Calculated properties

Calculations on O_i close to the Ge(001)–HfO$_{2}$ boundary (1.1 Å into the Ge from interface 1, the upper (001) face of Ge against HfO2, bonded to 2 Ge at charge +2, bonded to 1 Ge + 1 Hf at charge -2) with HSE06 (remark: one site in one model; a metastable level; includes a wider rearrangement of the stack; its rebonding leaves an atom further out short of a bond; not converged with the cell's size; its depth differs with its charge; this method missed its lab check) yield a vertical trap level E$_{T}$ − E$_{V}$(Ge) for charge -1 → -2 of 0.74 eV, a lattice relaxation energy following the vertical -1 → -2 transition of 0.30 eV and a ΔQ (-1/-2) of 3.6 amu^½ Å.